formula & symmetry & theory & result \\
\hline
Sr$_{2}$CrMn$_{2}$As$_{2}$O$_{2}$ & I4/mmm & r2SCAN meta-GGA & largest atomic magnetic moment 3.86 μB; saturation magnetisation μ_0M_s 0.00 T; energy by which FM order is favored over the best competing order -366 meV per magnetic atom \\
YAg3PdO4 & P-1 & r2SCAN meta-GGA & formation energy -1.23 eV/atom \\